First-principles data

- rutile TiO2, (111) film clamped to the lattice of SnO2, space group Cc: GGA-PBEsol (remark: not checked against measurements) strain energy with respect to the stress-free structure 140.6 meV per formula unit, mean in-plane stress (positive for tension) 11.0 GPa, strain applied to the film plane via the basal-plane lattice parameter (tension positive) 3.83 %, strain applied to the film plane via the c lattice parameter (tension positive) 9.26 %
- bare Ru(0001), reaction AcOH → OAc* + H* (by O-H scission; AcOH = acetic acid), 1.01 nm² cell: r²SCAN+rVV10 (remark: this method missed its lab check on barriers) surface reaction barrier starting from the adsorbed state 0.39 eV, ΔE_TS (vs. separated reactants) -0.72 eV